Simulation summary

## Nb2Rh2GaBi (space group #122)
DFT (PBEsol) results
remark: doubtful
CBM effective mass: 0.21 mₑ

## Ca2Au5Al2 (space group #123)
PBEsol+SOC results
remark: doubtful
N(E) within ~0.2 eV of EF: 0.405 states/eV per atom

## NbS2 (space group #205)
r2SCAN+rVV10 results
theoretical energy band gap: 0.00 eV
measured: NbS2 (2H, P63/mmc): band gap = 0 eV (a metal, no gap)

## LuAlH6 (space group #166), pressure: 8 GPa
DD-r2SCANH results
theoretical Eg^dir: 4.008 eV

## C20H13Br2Sb (space group #2)
optB86b-vdW results
remark: doubtful
CBM effective mass: 4.50 mₑ

## SrCa3Po4 (space group Pm-3m)
hybrid DFT (HSE06) results
theoretical energy band gap: 2.16 eV

## Ag2Te2S (space group C2/m)
PET-OMat-S (machine-learned potential) results
E_f: -0.01 eV per atom

## Nb7Co (space group #200)
MACE-MPA-0 (machine-learned potential) results
VRH shear modulus G: 40.53 GPa
Young's modulus E in the Hill approximation: 112.5 GPa
single-crystal elastic constant C11: 254.2 GPa
single-crystal elastic constant C12: 122.7 GPa
single-crystal elastic constant C44: 29.01 GPa
Poisson's ratio (Voigt–Reuss–Hill average): 0.387

## Cu2BiInSe4 (space group #121)
vdW-DF3-opt2 results
remark: doubtful
hole effective mass (harmonic mean over directions): 1.331 mₑ

## TiNi2Au (space group #123)
DFT (LDA) results
remark: doubtful: it includes the strain energy of another functional's geometry
E_f: -0.30 eV per atom

## Ta3Rh3Cu4 (space group P3m1)
r2SCAN-L results
N(E) within ~0.2 eV of EF: 1.055 states/eV per atom

## Au2CdPbS3Te (space group Cm)
DFT (PBEsol) results
remark: without LO-TO splitting
highest Γ-point phonon frequency: 284 cm^-1

## Pb3GeSi10 (space group #160), fixed Sn3GeSi10 cell
DFT (r2SCAN) results
N(E) within ~0.4 eV of EF: 0.113 states/eV per atom

## LiGa3As2Se2 (space group P-4m2)
MACE-MPA-0 (machine-learned potential) results
remark: without LO-TO splitting
highest Γ-point phonon frequency: 350 cm^-1

## CuC2N3 (space group Cmcm), +2.4% shear strain between [001] and [100]
HSE06+D3(BJ) results
remark: doubtful
hole effective mass (harmonic mean over directions): 1.051 mₑ

## RaO (space group #194)
DFT (r2SCAN) results
remark: doubtful
hole effective mass (harmonic mean over directions): 1.107 mₑ

## Ni4In (space group #74)
DFT (PBEsol) results
incompressibility: 181 GPa

## Cu2ZnO4 (space group I41/a)
hybrid DFT (HSE06) results
theoretical Eg^dir: 1.934 eV

## Sc3P2Bi (space group #194), uniaxial [0001] strain of -3%
DFT (r2SCAN) results
total energy per atom referenced to zero strain: 6.465 meV atom⁻¹
uniaxial stress (tension positive): -3.043 GPa

## W2B (space group #140), -2.25% [001] uniaxial strain, lateral dimensions fixed
DFT (r2SCAN) results
mean NN distance: 2.356 Å
shortest B–X distance (X in the first shell): 2.327 Å
longest center-to-vertex distance in the B coordination polyhedron: 2.370 Å

## C3HClTe3 (space group #14)
DFT (LDA) results
hole effective mass (harmonic mean over directions): 1.248 mₑ

## 2H-TaSe2 (space group P63/mmc), +1.2% uniaxial strain along [1-100]
MS-PBEl results
N(E) within ~0.2 eV of EF: 0.787 states/eV per atom

## CdS (space group #156)
DFT (r2SCAN) results
hole effective mass (harmonic mean over directions): 0.370 mₑ
measured: CdS (P63mc): hole mass = 0.8 m_e (density-of-states)

## Sn2Zr2O (space group #123)
DFT (PBEsol) results
atomic volume: 19.4 Å³/atom

## CoRuP2 (space group #11), +1% [010] uniaxial strain, lateral dimensions fixed
DFT (PBEsol) results
N(E) within ~0.2 eV of EF: 0.368 states/eV per atom

## V2MoSe4Te2 (space group #156), fixed Ta2MoSe4Te2 cell
hybrid DFT (HSE06) results
N(E) within ~0.2 eV of EF: 0.199 states/eV per atom
near-EF spin polarization: 60.06 %
maximum site-projected spin moment: 1.371 μ_B

## ordered Hg0.5Cd0.5Se0.5Te0.5 (space group #25), 67% unlike-species pairs, Pmm2 ordering
hybrid DFT (HSE06) results
remark: doubtful: it includes the strain energy of another functional's geometry
energy relative to the P-4m2 ordering: 2.812 meV atom⁻¹

## ordered CdS0.25Te0.75 (space group #156)
DFT (r2SCAN) results
single-crystal elastic constant C33: 73.76 GPa
single-crystal elastic constant C44: 11.92 GPa
Poisson's ratio (Voigt–Reuss–Hill average): 0.353
aggregate compressional wave velocity VP: 3.360 km s⁻¹
polycrystalline transverse sound velocity: 1.599 km s⁻¹
θD from the mean sound velocity: 167.4 K

## Y3Ir2AgIn3 (space group #189)
DFT (r2SCAN) results
theoretical energy band gap: 0.00 eV

## Fe3Ni5 (space group #65)
DFT (PBEsol) results
lattice parameter a: 6.986 Å
lattice constant b: 7.018 Å
c: 3.487 Å
density ρ: 8.955 g/cc
mean NN distance: 2.464 Å

## Cs2CaSnO4 (space group #1)
DFT (r2SCAN) results
CBM effective mass: 0.39 mₑ

## Y2Al3Si2 (space group #12), -2.4% equibiaxial strain in (100)
DFT (PBEsol) results
N(E) within ~0.2 eV of EF: 0.295 states/eV per atom
total energy per atom referenced to zero strain: 15.46 meV atom⁻¹
mean biaxial stress (tension positive): -5.655 GPa